{"formula": "mercury cadmium selenide (Hg4CdSe5)", "sg": "I-4m2, tetragonal", "case": "H interstitial (H_i)", "xc": "the study of a defect (r²SCAN+rVV10, against HSE06's band edges)", "formation energy of the defect with the Fermi level at mid-gap, under growth conditions that favour it [eV]": 0.68}
{"formula": "CuBe2InSe4", "sg": "I-4", "case": "Li on Be's site", "xc": "the study of a defect (r²SCAN, against HSE06's band edges)", "formation energy of the defect with the Fermi level at mid-gap, under growth conditions that favour it [eV]": 0.21}
{"formula": "chalcopyrite LiAlTe2", "case": "substitutional Sb impurity at the Te site (Sb_Te)", "xc": "the study of a defect (r²SCAN+rVV10, against HSE06's band edges)", "formation energy of the defect with the Fermi level at mid-gap, under growth conditions that favour it [eV]": 0.98}
{"formula": "chalcopyrite MgSiP2", "case": "substitutional Li impurity at the Mg site (Li_Mg)", "xc": "the study of a defect (r²SCAN, against HSE06's band edges, with one trapped carrier's self-interaction removed)", "formation energy of the defect with the Fermi level at mid-gap, under growth conditions that favour it [eV]": 0.63}